compound, case, functional, transition-state interatomic distance of the Al–N bond made in the reaction [angstrom], transition-state interatomic distance of the C–Al bond made in the reaction [angstrom], TS bond length of the Al–C bond that is cleaved [angstrom], lower bound on the size of the imaginary frequency along the reaction coordinate at the TS [cm^-1]
clean (10-10) surface of AlN, "reaction Al(CH3)3(g) → Al(CH3)2* + CH3* (dissociative adsorption; Al(CH3)2 goes to the N atom and CH3 to the Al atom) at two bonded surface atoms (bare Al and bare N), 1.23 nm² surface cell", r2SCAN+rVV10, 1.83, 2.00, 2.80, 80